Computed values

We ran GFN1-xTB (tight binding) on W4Se7Te [Cm] and found that its theoretical smallest direct gap is 1.382 eV.